Relaxed structures from a DFT study of a neutral S atom on N's site in clean InN(0001)-2×2 with In adatoms

They can include metastable forms and reference structures, such as a clean host or a free molecule. Learned potentials proposed many of the starting structures, and made any amorphous part.

A slab (B3F9H9In63N59S), relaxed in r2SCAN+rVV10 with the first 45 atoms held:
144
Lattice="12.2549 0 0 -6.1275 10.6131 0 0 0 30" pbc="T T F"
F 0.753 0.077 6
F 2.754 1.078 6
F 8.748 2.382 6
F 6.88 3.615 6
F 8.882 4.616 6
F 2.62 5.92 6
F 0.753 7.153 6
F 2.754 8.154 6
F -3.507 9.457 6
B 2.042 0 6.457
B 8.17 3.538 6.457
B 2.042 7.075 6.457
H 8.17 0 6.987
H -1.021 1.769 6.987
H 5.106 1.769 6.987
H 2.042 3.538 6.987
H -1.021 5.307 6.987
H 5.106 5.307 6.987
H -4.085 7.075 6.987
H -1.021 8.844 6.987
H 5.106 8.844 6.987
N 2.042 0 7.997
N 8.17 0 7.997
N -1.021 1.769 7.997
N 5.106 1.769 7.997
N 2.042 3.538 7.997
N 8.17 3.538 7.997
N -1.021 5.307 7.997
N 5.106 5.307 7.997
N -4.085 7.075 7.997
N 2.042 7.075 7.997
N -1.021 8.844 7.997
N 5.106 8.844 7.997
In 4.085 0 8.685
In 10.213 0 8.685
In 1.021 1.769 8.685
In 7.149 1.769 8.685
In -2.042 3.538 8.685
In 4.085 3.538 8.685
In 1.021 5.307 8.685
In 7.149 5.307 8.685
In -2.043 7.075 8.685
In 4.085 7.075 8.685
In -5.106 8.844 8.685
In 1.021 8.844 8.685
N 10.217 0.003 10.835
N 1.01 1.777 10.838
N -2.028 3.535 10.846
N 4.083 3.541 10.841
N 1.016 5.304 10.846
N 7.147 5.32 10.838
N -2.047 7.072 10.835
N 4.089 7.079 10.846
N 1.019 8.847 10.838
N 7.144 8.831 10.846
N 7.147 1.761 10.852
N -2.035 10.611 10.853
In 2.03 0.002 11.519
In 2.029 3.536 11.546
In 8.174 3.549 11.519
In 5.114 5.317 11.545
In 2.041 7.078 11.543
In -1.013 8.835 11.546
In 2.046 10.601 11.546
In -1.018 1.77 11.569
In 5.107 1.769 11.555
In -1.021 5.306 11.556
In 8.168 7.073 11.568
In 5.107 8.844 11.556
N 2.014 0.007 13.683
N -1.012 1.768 13.73
N 5.105 1.771 13.731
N 2.016 3.533 13.701
N 8.179 3.565 13.683
N -1.022 5.309 13.711
N 5.124 5.327 13.7
N 2.037 7.085 13.713
N 8.166 7.068 13.73
N -1.003 8.823 13.701
N 5.105 8.847 13.711
N 2.053 10.587 13.701
In 7.194 1.772 14.329
In 4.062 3.577 14.338
In -2.068 10.576 14.329
In -2.041 3.542 14.406
In 1.018 5.312 14.407
In -2.041 7.071 14.414
In 4.082 7.082 14.406
In 7.145 8.846 14.406
In 4.089 10.611 14.416
In 1.027 1.767 14.457
In 7.148 5.301 14.454
In 1.021 8.846 14.456
N 7.194 1.77 16.486
N 4.062 3.577 16.493
N -2.067 10.573 16.485
N 10.21 0 16.571
N 10.21 3.538 16.563
N 1.022 5.306 16.565
N 7.138 5.288 16.649
N -2.041 7.077 16.569
N 4.084 7.075 16.563
N -5.107 8.848 16.563
N 1.041 1.768 16.652
N 1.011 8.862 16.652
In 5.106 1.768 16.892
In 8.187 0.044 17.298
In 11.208 1.771 17.275
In 8.188 3.495 17.298
In 2.069 3.575 17.298
In -1.021 5.306 17.279
In 5.059 5.303 17.296
In -4.075 7.097 17.267
In 2.055 7.054 17.276
In 5.106 8.844 17.279
In -1.068 8.852 17.298
In -4.057 10.576 17.3
S 5.103 1.762 19.335
N -1.021 5.304 19.386
N -4.08 7.087 19.444
N 5.104 8.843 19.386
N 8.226 0.033 19.492
N 11.219 1.769 19.455
N 8.227 3.504 19.492
N 2.041 3.603 19.492
N 5.049 5.34 19.491
N 2.049 7.062 19.456
N -1.08 8.81 19.493
N -4.086 10.545 19.494
In 1.042 1.767 19.832
In 7.137 5.287 19.828
In 1.008 8.862 19.832
In -1.988 3.542 20.31
In 0.989 5.35 20.313
In -2.071 7.023 20.304
In 4.061 7.125 20.31
In 7.116 8.793 20.308
In 4.138 10.608 20.309
In 7.425 1.768 20.54
In 3.946 3.777 20.537
In -2.186 10.365 20.547
In 5.106 1.771 22.259
In -1.022 5.32 22.306
In 5.113 8.853 22.306

A slab (B3F9H9In63N59S), relaxed in r2SCAN+rVV10 with the first 45 atoms held:
144
Lattice="12.2549 0 0 -6.1275 10.6131 0 0 0 30" pbc="T T F"
F 0.753 0.077 6
F 2.754 1.078 6
F 8.748 2.382 6
F 6.88 3.615 6
F 8.882 4.616 6
F 2.62 5.92 6
F 0.753 7.153 6
F 2.754 8.154 6
F -3.507 9.457 6
B 2.042 0 6.457
B 8.17 3.538 6.457
B 2.042 7.075 6.457
H 8.17 0 6.987
H -1.021 1.769 6.987
H 5.106 1.769 6.987
H 2.042 3.538 6.987
H -1.021 5.307 6.987
H 5.106 5.307 6.987
H -4.085 7.075 6.987
H -1.021 8.844 6.987
H 5.106 8.844 6.987
N 2.042 0 7.997
N 8.17 0 7.997
N -1.021 1.769 7.997
N 5.106 1.769 7.997
N 2.042 3.538 7.997
N 8.17 3.538 7.997
N -1.021 5.307 7.997
N 5.106 5.307 7.997
N -4.085 7.075 7.997
N 2.042 7.075 7.997
N -1.021 8.844 7.997
N 5.106 8.844 7.997
In 4.085 0 8.685
In 10.213 0 8.685
In 1.021 1.769 8.685
In 7.149 1.769 8.685
In -2.042 3.538 8.685
In 4.085 3.538 8.685
In 1.021 5.307 8.685
In 7.149 5.307 8.685
In -2.043 7.075 8.685
In 4.085 7.075 8.685
In -5.106 8.844 8.685
In 1.021 8.844 8.685
N 4.098 -0.001 10.843
N 1.018 1.78 10.843
N 7.148 1.761 10.848
N -2.036 3.541 10.843
N 4.086 3.542 10.835
N 1.021 5.301 10.846
N 7.141 5.313 10.845
N -2.044 7.078 10.837
N 4.092 7.072 10.848
N 1.017 8.849 10.845
N 7.144 8.832 10.847
N 4.082 10.61 10.836
In 2.045 0 11.514
In -1.022 1.772 11.541
In 5.106 1.771 11.547
In 8.169 3.542 11.532
In -1.018 5.306 11.547
In 2.043 7.078 11.537
In 2.043 3.54 11.556
In 5.108 5.309 11.563
In 8.167 7.069 11.558
In -1.017 8.846 11.559
In 5.104 8.839 11.553
In 2.037 10.608 11.558
N 2.048 0.002 13.675
N -1.024 1.773 13.693
N 5.101 1.777 13.701
N 2.046 3.54 13.716
N 8.172 3.546 13.701
N -1.015 5.307 13.701
N 5.109 5.308 13.726
N 2.043 7.08 13.709
N 8.168 7.062 13.72
N -1.016 8.849 13.718
N 5.101 8.839 13.713
N 2.034 10.603 13.72
In 4.081 0.009 14.399
In 10.214 0.007 14.384
In 1.019 1.758 14.379
In 7.144 1.776 14.382
In -2.037 3.542 14.399
In 4.088 3.537 14.411
In 1.021 5.311 14.403
In 7.146 5.298 14.438
In -2.036 7.072 14.391
In 4.08 7.072 14.419
In 1.019 8.835 14.438
In -5.099 8.852 14.376
N 10.218 0.016 16.538
N 1.015 1.757 16.538
N 7.138 1.777 16.538
N -2.031 7.07 16.544
N -5.095 8.859 16.532
N 4.079 0.025 16.557
N -2.02 3.546 16.557
N 4.076 3.536 16.578
N 1.024 5.299 16.572
N 7.138 5.289 16.631
N 4.08 7.068 16.596
N 1.012 8.825 16.631
In 8.18 0.029 17.206
In 2.028 3.514 17.199
In 8.205 3.496 17.249
In -4.068 7.1 17.206
In -1.075 8.855 17.248
In 5.12 8.866 17.208
In 2.04 0.011 17.276
In -1.01 1.774 17.274
In 5.113 1.778 17.299
In -1.016 5.317 17.299
In 5.071 5.289 17.302
In 2.044 7.036 17.304
N 5.132 8.888 19.347
N 8.143 0.034 19.379
N 11.167 1.733 19.418
N 5.164 1.809 19.414
N 8.236 3.491 19.443
N -1.014 5.376 19.414
N -4.043 7.069 19.379
N -1.095 8.879 19.441
N -4.083 10.537 19.419
N 5.116 5.34 19.523
N 2.066 7.1 19.524
S 1.986 3.441 19.734
In 7.216 5.282 19.819
In 0.967 8.891 19.82
In 4.135 7.162 20.129
In 4.047 0.079 20.162
In -1.955 3.544 20.162
In 7.197 8.756 20.172
In 3.984 10.611 20.167
In 7.207 1.772 20.316
In -2.068 7.128 20.313
In 0.729 1.263 20.54
In 4.411 3.56 20.623
In 0.877 5.601 20.625
In 5.395 9.348 22.257
In 5.266 1.467 22.351
In -1.365 5.296 22.351

A slab (B3F9H9In63N59S), relaxed in r2SCAN+rVV10 with the first 45 atoms held:
144
Lattice="12.2549 0 0 -6.1275 10.6131 0 0 0 30" pbc="T T F"
F 0.753 0.077 6
F 2.754 1.078 6
F 8.748 2.382 6
F 6.88 3.615 6
F 8.882 4.616 6
F 2.62 5.92 6
F 0.753 7.153 6
F 2.754 8.154 6
F -3.507 9.457 6
B 2.042 0 6.457
B 8.17 3.538 6.457
B 2.042 7.075 6.457
H 8.17 0 6.987
H -1.021 1.769 6.987
H 5.106 1.769 6.987
H 2.042 3.538 6.987
H -1.021 5.307 6.987
H 5.106 5.307 6.987
H -4.085 7.075 6.987
H -1.021 8.844 6.987
H 5.106 8.844 6.987
N 2.042 0 7.997
N 8.17 0 7.997
N -1.021 1.769 7.997
N 5.106 1.769 7.997
N 2.042 3.538 7.997
N 8.17 3.538 7.997
N -1.021 5.307 7.997
N 5.106 5.307 7.997
N -4.085 7.075 7.997
N 2.042 7.075 7.997
N -1.021 8.844 7.997
N 5.106 8.844 7.997
In 4.085 0 8.685
In 10.213 0 8.685
In 1.021 1.769 8.685
In 7.149 1.769 8.685
In -2.042 3.538 8.685
In 4.085 3.538 8.685
In 1.021 5.307 8.685
In 7.149 5.307 8.685
In -2.043 7.075 8.685
In 4.085 7.075 8.685
In -5.106 8.844 8.685
In 1.021 8.844 8.685
N 10.211 0.002 10.838
N 1.006 1.764 10.839
N 7.162 1.758 10.843
N -2.036 3.536 10.849
N 1.008 5.312 10.842
N 7.16 5.316 10.839
N -2.044 7.077 10.839
N 4.087 7.09 10.842
N 7.147 8.837 10.849
N 1.017 8.851 10.846
N -2.04 10.596 10.843
N 4.084 3.539 10.854
In 2.04 0.001 11.544
In 5.124 1.739 11.511
In 2.006 3.535 11.516
In 8.17 3.54 11.545
In 5.126 5.337 11.517
In 2.04 7.08 11.545
In 11.23 1.77 11.567
In -1.029 5.306 11.56
In -4.084 7.079 11.567
In -1.014 8.838 11.567
In 5.111 8.85 11.56
In 2.044 10.603 11.568
N 2.044 0.015 13.716
N 5.124 1.738 13.67
N -1.017 1.773 13.725
N 2.002 3.533 13.677
N 8.157 3.545 13.716
N -1.026 5.303 13.716
N 5.131 5.339 13.678
N 2.043 7.075 13.717
N 8.165 7.074 13.726
N -1.008 8.84 13.727
N 5.112 8.848 13.716
N 2.04 10.6 13.727
In 4.084 3.539 14.106
In 10.215 0.001 14.409
In 7.154 1.765 14.414
In 10.203 3.538 14.422
In 1.015 5.309 14.415
In -2.044 7.073 14.409
In 4.086 7.083 14.415
In -5.101 8.853 14.421
In -2.042 10.606 14.414
In 1.018 1.769 14.456
In 7.151 5.31 14.455
In 1.026 8.836 14.463
N 10.221 0.005 16.558
N 0.978 1.749 16.64
N 7.202 1.735 16.572
S 4.091 3.531 16.599
N 10.19 3.536 16.579
N 0.967 5.34 16.574
N 7.186 5.334 16.639
N -2.051 7.07 16.558
N 4.083 7.141 16.573
N -5.094 8.863 16.579
N -2.04 10.549 16.571
N 1.03 8.828 16.651
In 11.165 1.764 17.313
In 8.168 3.511 17.323
In -1.079 5.316 17.312
In 2.066 7.036 17.325
In -4.047 7.133 17.311
In -1.04 8.786 17.31
In 5.127 8.901 17.313
In -4.061 10.602 17.323
In 2.102 10.6 17.308
In 5.272 1.48 17.435
In 1.75 3.578 17.447
In 5.218 5.584 17.449
N -1.006 5.297 19.411
N 5.109 8.829 19.412
N 8.19 0.02 19.489
N 5.125 1.738 19.478
N 11.197 1.754 19.491
N 8.192 3.488 19.505
N 2.075 7.02 19.506
N -4.054 7.099 19.488
N -1.05 8.836 19.493
N -4.051 10.57 19.504
N 2.019 3.549 19.577
N 5.109 5.333 19.582
In 1.031 8.826 19.884
In 1.005 1.718 19.973
In 7.2 5.295 19.973
In -2.023 3.531 20.321
In 4.089 3.527 20.332
In -2.031 7.066 20.339
In 7.148 8.824 20.324
In 4.083 10.598 20.342
In 7.181 1.75 20.395
In 1.006 5.323 20.417
In 4.08 7.102 20.41
In -2.043 10.578 20.395
In 5.114 1.772 22.318
In -1.082 5.302 22.32
In 5.151 8.898 22.32

A slab (B3F9H9In63N59S), relaxed in r2SCAN+rVV10 with the first 45 atoms held:
144
Lattice="12.2549 0 0 -6.1275 10.6131 0 0 0 30" pbc="T T F"
F 0.753 0.077 6
F 2.754 1.078 6
F 8.748 2.382 6
F 6.88 3.615 6
F 8.882 4.616 6
F 2.62 5.92 6
F 0.753 7.153 6
F 2.754 8.154 6
F -3.507 9.457 6
B 2.042 0 6.457
B 8.17 3.538 6.457
B 2.042 7.075 6.457
H 8.17 0 6.987
H -1.021 1.769 6.987
H 5.106 1.769 6.987
H 2.042 3.538 6.987
H -1.021 5.307 6.987
H 5.106 5.307 6.987
H -4.085 7.075 6.987
H -1.021 8.844 6.987
H 5.106 8.844 6.987
N 2.042 0 7.997
N 8.17 0 7.997
N -1.021 1.769 7.997
N 5.106 1.769 7.997
N 2.042 3.538 7.997
N 8.17 3.538 7.997
N -1.021 5.307 7.997
N 5.106 5.307 7.997
N -4.085 7.075 7.997
N 2.042 7.075 7.997
N -1.021 8.844 7.997
N 5.106 8.844 7.997
In 4.085 0 8.685
In 10.213 0 8.685
In 1.021 1.769 8.685
In 7.149 1.769 8.685
In -2.042 3.538 8.685
In 4.085 3.538 8.685
In 1.021 5.307 8.685
In 7.149 5.307 8.685
In -2.043 7.075 8.685
In 4.085 7.075 8.685
In -5.106 8.844 8.685
In 1.021 8.844 8.685
N 7.145 1.761 10.85
N 4.101 3.541 10.831
N -2.045 3.55 10.841
N 1.011 5.314 10.842
N 7.144 5.314 10.846
N -2.043 7.075 10.839
N 4.094 7.075 10.85
N 7.139 8.821 10.841
N 1.016 8.852 10.846
N -2.018 10.61 10.842
N 4.074 10.601 10.831
N 1.015 1.776 10.863
In 11.2 1.769 11.514
In 8.161 3.54 11.542
In 2.058 3.566 11.514
In 2.044 7.084 11.541
In -4.069 10.585 11.487
In 5.108 1.768 11.565
In -1.022 5.307 11.566
In 5.113 5.313 11.567
In 8.171 7.067 11.567
In -1.015 8.839 11.567
In 5.106 8.843 11.566
In 2.033 10.61 11.568
N 5.094 1.77 13.724
N 11.199 1.767 13.675
N 8.163 3.54 13.71
N 2.062 3.567 13.675
N -1.016 5.298 13.725
N 5.109 5.309 13.726
N -4.081 7.069 13.726
N 2.045 7.082 13.709
N -1.018 8.838 13.725
N 5.112 8.856 13.726
N -4.067 10.581 13.657
N 2.037 10.611 13.727
In 1.024 1.765 14.113
In 10.206 0.002 14.43
In 7.143 1.772 14.42
In 4.087 3.543 14.428
In 10.203 3.536 14.421
In 1.027 5.314 14.42
In 7.15 5.304 14.436
In -2.038 7.068 14.428
In 4.086 7.083 14.419
In -5.1 8.841 14.421
In 1.023 8.841 14.436
In -2.043 10.607 14.42
S 1.02 1.766 16.642
N 7.129 1.769 16.577
N 4.131 3.569 16.585
N 10.161 3.56 16.579
N 7.148 5.304 16.613
N 1.026 5.362 16.578
N -2.033 7.057 16.583
N 4.093 7.094 16.576
N 1.021 8.843 16.613
N 7.153 8.79 16.58
N -1.997 10.581 16.578
N 4.035 10.59 16.586
In 8.129 0.012 17.307
In 5.094 1.768 17.326
In 8.131 3.525 17.31
In -1.014 5.293 17.326
In 5.115 5.349 17.308
In -4.056 7.046 17.307
In 2.073 7.103 17.31
In -1.012 8.804 17.309
In 5.114 8.856 17.326
In 2.213 3.835 17.449
In 10.889 1.77 17.459
In -3.911 10.314 17.454
N 5.103 1.769 19.423
N -1.017 5.302 19.423
N 5.11 8.847 19.423
N 8.192 0.024 19.487
N 8.194 3.51 19.493
N 5.07 5.301 19.49
N 2.055 7.04 19.491
N -4.074 7.107 19.487
N -1.057 8.85 19.491
N 11.169 1.768 19.581
N 2.075 3.592 19.571
N -4.051 10.556 19.577
In 1.021 1.767 19.854
In 7.147 5.304 19.918
In 1.02 8.841 19.917
In 7.156 1.765 20.324
In -2.047 7.077 20.321
In 4.082 7.072 20.323
In 4.121 0.004 20.399
In 4.117 3.533 20.395
In -2.056 3.57 20.403
In 1.002 5.329 20.396
In 7.13 8.814 20.394
In 4.068 10.579 20.4
In 5.179 1.778 22.333
In -1.048 5.377 22.335
In 5.081 8.789 22.334

A slab (B3F9H9In63N59S), relaxed in r2SCAN+rVV10 with the first 45 atoms held:
144
Lattice="12.2549 0 0 -6.1275 10.6131 0 0 0 30" pbc="T T F"
F 0.753 0.077 6
F 2.754 1.078 6
F 8.748 2.382 6
F 6.88 3.615 6
F 8.882 4.616 6
F 2.62 5.92 6
F 0.753 7.153 6
F 2.754 8.154 6
F -3.507 9.457 6
B 2.042 0 6.457
B 8.17 3.538 6.457
B 2.042 7.075 6.457
H 8.17 0 6.987
H -1.021 1.769 6.987
H 5.106 1.769 6.987
H 2.042 3.538 6.987
H -1.021 5.307 6.987
H 5.106 5.307 6.987
H -4.085 7.075 6.987
H -1.021 8.844 6.987
H 5.106 8.844 6.987
N 2.042 0 7.997
N 8.17 0 7.997
N -1.021 1.769 7.997
N 5.106 1.769 7.997
N 2.042 3.538 7.997
N 8.17 3.538 7.997
N -1.021 5.307 7.997
N 5.106 5.307 7.997
N -4.085 7.075 7.997
N 2.042 7.075 7.997
N -1.021 8.844 7.997
N 5.106 8.844 7.997
In 4.085 0 8.685
In 10.213 0 8.685
In 1.021 1.769 8.685
In 7.149 1.769 8.685
In -2.042 3.538 8.685
In 4.085 3.538 8.685
In 1.021 5.307 8.685
In 7.149 5.307 8.685
In -2.043 7.075 8.685
In 4.085 7.075 8.685
In -5.106 8.844 8.685
In 1.021 8.844 8.685
N 10.215 0.005 10.839
N 7.178 1.759 10.839
N 4.069 3.564 10.828
N -2.048 7.075 10.839
N 7.148 8.83 10.85
N -2.049 10.583 10.839
N 1.025 1.776 10.853
N -2.03 3.531 10.85
N 1.021 5.303 10.85
N 7.14 5.306 10.853
N 4.088 7.074 10.85
N 1.013 8.858 10.853
In 5.107 1.767 11.31
In -1.013 1.769 11.578
In 2.028 3.54 11.58
In 8.181 3.547 11.554
In -1.02 5.306 11.552
In 5.111 5.32 11.58
In 2.039 7.081 11.553
In 8.166 7.067 11.578
In -1.016 8.83 11.58
In 5.107 8.843 11.552
In -4.099 10.608 11.555
In 2.052 10.601 11.581
N -0.998 1.768 13.74
N 1.985 3.563 13.74
N 8.222 3.577 13.723
N -1.022 5.309 13.704
N 5.114 5.37 13.74
N 2.031 7.097 13.724
N 8.16 7.055 13.739
N -1.014 8.78 13.74
N 5.106 8.846 13.704
N -4.143 10.589 13.723
N 2.096 10.575 13.74
S 5.107 1.774 13.78
In -1.988 3.552 14.446
In 0.983 5.352 14.446
In 4.065 7.132 14.446
In 7.112 8.805 14.446
In 1.032 1.766 14.498
In 7.147 5.297 14.498
In -2.059 7.021 14.455
In 1.018 8.85 14.498
In 4.143 10.6 14.454
In 7.477 1.773 14.563
In 3.922 3.821 14.572
In -2.206 10.337 14.561
N -2.038 3.538 16.597
N 1.018 5.311 16.596
N -2.044 7.071 16.603
N 4.083 7.08 16.596
N 7.146 8.841 16.597
N 4.091 10.612 16.602
N 1.026 1.767 16.673
N 7.188 1.77 16.66
N 4.066 3.571 16.667
N 7.147 5.302 16.673
N 1.02 8.846 16.673
N -2.062 10.58 16.66
In 5.108 1.769 17.306
In 11.203 1.77 17.34
In -1.021 5.306 17.349
In 2.059 7.047 17.341
In -4.07 7.103 17.339
In 5.107 8.843 17.349
In 8.205 0.003 17.375
In 8.206 3.535 17.38
In 2.025 3.57 17.376
In 5.087 5.338 17.379
In -1.042 8.817 17.378
In -4.099 10.58 17.38
N 5.107 1.769 19.403
N -1.021 5.307 19.441
N 5.109 8.844 19.441
N 8.194 0.021 19.54
N 11.194 1.769 19.515
N 8.195 3.514 19.546
N 2.048 3.57 19.541
N 5.076 5.317 19.546
N 2.064 7.039 19.517
N -4.065 7.11 19.513
N -1.052 8.835 19.546
N -4.076 10.581 19.547
In 1.012 1.768 19.945
In 7.154 5.313 19.948
In 1.027 8.835 19.944
In 4.087 3.528 20.349
In 4.092 0.011 20.355
In 7.139 1.765 20.355
In -2.03 3.54 20.375
In 1.014 5.314 20.379
In -2.048 7.065 20.377
In 4.082 7.087 20.377
In 7.143 8.833 20.38
In 4.095 10.61 20.374
In 5.109 1.78 22.313
In -1.019 5.312 22.334
In 5.109 8.852 22.335

A slab (B3F9H9In63N59S), relaxed in r2SCAN+rVV10 with the first 45 atoms held:
144
Lattice="12.2549 0 0 -6.1275 10.6131 0 0 0 30" pbc="T T F"
F 0.753 0.077 6
F 2.754 1.078 6
F 8.748 2.382 6
F 6.88 3.615 6
F 8.882 4.616 6
F 2.62 5.92 6
F 0.753 7.153 6
F 2.754 8.154 6
F -3.507 9.457 6
B 2.042 0 6.457
B 8.17 3.538 6.457
B 2.042 7.075 6.457
H 8.17 0 6.987
H -1.021 1.769 6.987
H 5.106 1.769 6.987
H 2.042 3.538 6.987
H -1.021 5.307 6.987
H 5.106 5.307 6.987
H -4.085 7.075 6.987
H -1.021 8.844 6.987
H 5.106 8.844 6.987
N 2.042 0 7.997
N 8.17 0 7.997
N -1.021 1.769 7.997
N 5.106 1.769 7.997
N 2.042 3.538 7.997
N 8.17 3.538 7.997
N -1.021 5.307 7.997
N 5.106 5.307 7.997
N -4.085 7.075 7.997
N 2.042 7.075 7.997
N -1.021 8.844 7.997
N 5.106 8.844 7.997
In 4.085 0 8.685
In 10.213 0 8.685
In 1.021 1.769 8.685
In 7.149 1.769 8.685
In -2.042 3.538 8.685
In 4.085 3.538 8.685
In 1.021 5.307 8.685
In 7.149 5.307 8.685
In -2.043 7.075 8.685
In 4.085 7.075 8.685
In -5.106 8.844 8.685
In 1.021 8.844 8.685
N 1 1.75 10.835
N 7.149 1.764 10.849
N 4.115 3.539 10.828
N 1.001 5.326 10.839
N 7.147 5.31 10.846
N -2.043 7.082 10.839
N 7.14 8.835 10.85
N 1.009 8.854 10.845
N 4.085 10.609 10.839
N 4.086 0.005 10.857
N -2.027 3.534 10.857
N 4.088 7.067 10.856
In 2.04 3.537 11.317
In 5.118 1.759 11.573
In 11.225 1.762 11.583
In 8.172 3.54 11.553
In -1.036 5.312 11.573
In 5.121 5.316 11.58
In 2.041 7.094 11.554
In 8.167 7.072 11.559
In -1.021 8.849 11.578
In 5.103 8.84 11.573
In -4.088 10.602 11.558
In 2.039 10.61 11.559
N 5.158 1.738 13.729
N 11.188 1.734 13.743
N 8.181 3.544 13.722
N -1.078 5.339 13.729
N 5.167 5.338 13.739
N 2.038 7.146 13.722
N 8.167 7.067 13.714
N 5.096 8.831 13.73
N -1.023 8.856 13.738
N -4.093 10.558 13.727
N 2.039 10.606 13.714
S 2.036 3.523 13.788
In 7.205 1.759 14.446
In 7.131 8.79 14.448
In 4.075 0.007 14.456
In -2.038 3.536 14.456
In 7.206 5.316 14.488
In -2.082 7.117 14.455
In 4.076 7.068 14.458
In 1.004 8.897 14.489
In 4.044 10.569 14.456
In 0.858 1.481 14.619
In 4.405 3.537 14.568
In 0.862 5.586 14.558
N 4.082 0 16.604
N 7.152 1.767 16.597
N 10.211 3.536 16.604
N -2.048 7.078 16.603
N 4.081 7.072 16.606
N 7.146 8.838 16.599
N 4.079 10.608 16.605
N 0.999 1.731 16.74
N 4.119 3.538 16.662
N 1.002 5.338 16.655
N 7.15 5.306 16.664
N 1.019 8.846 16.664
In 8.18 3.51 17.345
In 2.055 3.564 17.301
In -1.052 8.842 17.344
In 5.106 8.844 17.347
In 8.181 0.025 17.351
In 5.123 1.742 17.374
In 11.161 1.767 17.382
In -1.053 5.308 17.373
In 5.089 5.331 17.379
In -4.073 7.1 17.351
In 2.07 7.072 17.38
In -4.053 10.549 17.384
N 5.105 8.844 19.44
N 8.185 0.032 19.523
N 5.109 1.759 19.458
N 11.186 1.769 19.547
N 8.188 3.503 19.521
N 2.058 3.569 19.478
N -1.032 5.305 19.457
N 5.074 5.312 19.546
N -4.067 7.106 19.523
N 2.061 7.05 19.546
N -1.061 8.845 19.52
N -4.062 10.572 19.549
In 1.02 1.769 19.898
In 7.155 5.303 19.942
In 1.014 8.848 19.942
In 7.149 1.768 20.38
In 4.074 3.529 20.352
In 10.204 3.542 20.394
In 1.017 5.294 20.357
In -2.044 7.076 20.377
In 4.088 7.083 20.392
In 7.139 8.835 20.382
In -2.036 10.609 20.396
In 4.08 10.601 20.38
In 5.107 1.793 22.331
In -1.007 5.321 22.331
In 5.108 8.853 22.341
